Computed values

F6 Hf1 Zn1 (space group Fm$\bar{3}$m) was studied in PBEsol, where its formation energy equals -3.27 eV per atom.
Within PBEsol, Be2 Mg1 S5 Zn2 (space group R3m) is found to have a formation energy of -0.99 eV per atom.
Ag3 Pt2 (space group R$\bar{3}$m) was studied in r2SCAN, where its formation energy equals -0.07 eV per atom.
Experimentally, Na2O2 (hexagonal, P-62m) has a formation enthalpy of -513.2 kJ/mol (298 K). Within RPA@r2SCAN, Na1 O1 (space group P6$_3$/mmc) is found to have a formation energy of -1.29 eV per atom.
Within HSE06, LuTiN2 (space group R-3m) is found to have a formation energy of -1.77 eV per atom.
Hg4ZnS4Te (space group Imm2) was studied in GAM, where its formation energy equals -0.08 eV per atom.
Ca2 Li1 P1 Se1 (space group P4/mmm) was studied in PBEsol, where its formation energy equals -1.11 eV per atom.
Au5 Ni1 (space group P4/mmm) was studied in r2SCAN+rVV10, where its formation energy equals 0.04 eV per atom.
BaSrTe2 (space group R-3m) was studied in PET-MAD-S 1.6 (machine-learned potential), where its formation energy equals -2.12 eV per atom.
Within HSE06, AuInSe4 (space group C2/m) (remark: doubtful: it relaxed to a cell whose proportions differ from the given one's by over 8%) is found to have a formation energy of -0.17 eV per atom.
Ag1 Hf4 Rh1 (space group P4/mmm) was studied in MS0, where its formation energy equals -0.42 eV per atom.
Al1 In1 S6 Zn3 (space group R3) was studied in PET-OMat-S (machine-learned potential), where its formation energy equals -0.81 eV per atom.
C4 Ta2 Ti1 W1 (space group Amm2) was studied in PBEsol, where its formation energy equals -0.23 eV per atom.
Measurements on Mg2SiO4 (Fd-3m) find a formation enthalpy of -3.18 eV/atom (spinel, 298 K). ringwoodite (Mg$_2$SiO$_4$) was studied in SCAN, where its formation energy equals -3.12 eV per atom.
Within OFR2, Al1 Mo1 Zn2 (space group P4/mmm) is found to have a formation energy of -0.10 eV per atom.
LaNb2Al4 (space group I4/mmm) was studied in OFR2, where its formation energy equals -0.39 eV per atom.
Cu3 O5 Sr2 (space group Cmmm) was studied in LDA, where its formation energy equals -1.84 eV per atom.
Within MS-PBEl, Ac1 Na2 S4 Y1 (space group P2/m) is found to have a formation energy of -1.89 eV per atom.
Within SevenNet-0 (machine-learned potential), F1 H2 Na3 (space group I4/mmm) is found to have a formation energy of -1.02 eV per atom.
Within AM05, C5 Si4 Ti1 (space group R3m) (remark: doubtful: it includes the strain energy of another functional's geometry) is found to have a formation energy of -0.17 eV per atom.
Within PET-OMAD-S+D3(BJ) (machine-learned potential), RbBaSbCl6 (space group P312) (remark: doubtful: it relaxed to a cell whose proportions differ from the given one's by over 8%) is found to have a formation energy of -1.76 eV per atom.
In5 Sr1 (space group P6/mmm) was studied in LDA, where its formation energy equals -0.31 eV per atom.
In experiments on In1 N1 (P63mc), the formation enthalpy is -4.8 kcal/mol (298 K). In1 N1 (space group P$\bar{6}$m2) was studied in RPA@PBEsol (remark: doubtful: it includes the strain energy of another functional's geometry), where its formation energy equals 0.56 eV per atom.
Within r2SCAN+D3(BJ)-ATM, Ge2 O8 Ti1 Zr1 (space group C222) is found to have a formation energy of -2.59 eV per atom.
Within PET-OMat-S (machine-learned potential), Pb3 S2 Te2 Zn1 (space group R3m) is found to have a formation energy of -0.37 eV per atom.
Within HSE06, Zr2RuRh (space group Fm-3m) (remark: doubtful: it includes the strain energy of another functional's geometry) is found to have a formation energy of -0.88 eV per atom.
Within LDA, Al4 As4 B1 Sb1 (space group Imm2) (remark: doubtful: it includes the strain energy of another functional's geometry) is found to have a formation energy of -0.17 eV per atom.
Within LDA, Pb1 S2 Se2 Si1 (space group C2) (remark: doubtful: it relaxed to a cell whose proportions differ from the given one's by over 8%) is found to have a formation energy of -0.31 eV per atom.
Sc1 Zn2 (space group P$\bar{3}$m1) was studied in WC, where its formation energy equals -0.30 eV per atom.
Within r2SCAN+D3(BJ), Sc4O4I3Br (space group Cm) is found to have a formation energy of -3.02 eV per atom.
Within AM05, Al2 Mo1 Ti2 (space group C2/m) is found to have a formation energy of -0.30 eV per atom.
Mo1 O6 W1 (space group Pma2) was studied in LDA (remark: doubtful: it includes the strain energy of another functional's geometry), where its formation energy equals -2.41 eV per atom.